DFT results

## WTi2S5Te (space group P3m1, No. 156)
r²SCAN+D3(BJ) results
formation energy: -1.11 eV per atom

## Zr4Au3In (space group P4/mmm)
HSE results
formation energy: -0.45 eV per atom